Simulation summary

| Crystal | System | Method | Remark | Initial-state O 1s binding-energy shift (relative to its element's mean in the defect-free film) [eV] | Initial-state O 1s binding-energy shift (relative to the same atom without the defect) [eV] |
|---|---|---|---|---|---|
| low-density amorphous structure of InGaZnO4 at 5.24 grams per cubic centimetre | O atom (bonded to 2 Ga and 1 Zn; 2.67 Å from the defect) at an O vacancy holding one H (charge +1; as H on metal; the missing O was bonded to 1 In and 2 Zn; nearest metals Zn at 1.8 Å, In at 2.2 Å, Zn at 2.9 Å, Ga at 3.1 Å and Ga at 3.2 Å) | r2SCAN | not checked against measurements; a learned potential made the glass; without the cell's charged background, about 0.2 eV higher per unit of positive charge; with the core hole its sign may differ | 0.01 | -0.01 |